DFT results

WS2, recoiling S atom, 2H polytype, bonded to 3 W, 150-atom cell at 0 K, at r2SCAN+rVV10's lattice, kicked along [-0.18 -0.82 1 0.12], 50° from pointing at a bonded neighbour, on a line that passes 0.8 Å from the W atom 3.9 Å ahead, one trajectory after a recoil of 11.9 eV
functional: r2SCAN molecular dynamics
remark: an atom ends near the limit at which its site counts as vacant
final N_vac(S): 1
final N_vac(W): 0.00